## Ca₂Ni₃RhSi₄ (P4̄m2, No. 115)
DFT-r2SCAN results
number of electrons in occupied 3d states per Ni atom: 8.9
centroid of the occupied Ni 3d PDOS (EF = 0): -2.37 eV
number of electrons in occupied 4d states per Rh atom: 8.5
centroid of the occupied Rh 4d PDOS (EF = 0): -3.46 eV
number of electrons in occupied 3p states per Si atom: 3.1
centroid of the occupied Si 3p PDOS (EF = 0): -3.54 eV